Calculated properties

With HSE06 (relaxed in HSE06), we obtain for oxygen vacancy in low-density amorphous InGaZnO4 (4.75 g/cm³) (168-atom supercell, sample 1, EF at the CBM, referenced to ½O2) (remark: a learned potential made the glass; not checked against measurements) a min. E_f over sites (charge state +2) of 2.93 eV and a min. E_f over sites (charge state 0) of 2.33 eV.